Co₄P₆N₁₂S (I4̄3m, #217) / HSE06 / theoretical band gap: 4.14 eV
CsTa3Se6 (P-62m), (0001) surface / PBE / surface energy γ: 0.18 J/m²